DFT results

| Formula | Space group | Theory | Result |
|---|---|---|---|
| YAuSe2 | C2/m | PBEsol | computed E_g 1.3 eV |
| tetragonal CuAl₂SbSe₂ | No. 119 | r²SCAN | computed minimum direct band gap 0.538 eV |